Computed values

We ran LDA on Mo₃WS₈ in P6̄m2 (-2.4% biaxial strain in the (0001) plane) and found that its volume is 16 A^3/atom.
When CdFe₅O₈ in F4̄3m (at 6 GPa) is calculated with PBE, the volume is 11 A^3/atom.